According to r²SCAN, CaScAl₂ intermetallic (P4/mmm) has a field gradient Vzz (Ca) of -0.98 ×10²¹ V/m², a field gradient's asymmetry (Ca) of 0.00, a quadrupole coupling size (Ca) of 0.968 MHz, a highest NQR line (Ca) of 0.208 MHz, a field gradient Vzz (Sc) of 1.99 ×10²¹ V/m² and a field gradient's asymmetry (Sc) of 0.00.

At the r²SCAN level, yttrium niobium germanide (YNbGe) (P4/nmm) shows a mean Bader basin volume (Y) of 17.4 Å³, a mean Bader basin volume (Nb) of 18.1 Å³ and a mean Bader basin volume (Ge) of 28.2 Å³.